When Zn2SnS4 [I-42m] is calculated with r2SCAN, the electron effective mass is 0.30 m_0.

We ran HSE06 on GdSeI [Pmmn] and found that its calculated Eg^dir is 3.11 eV.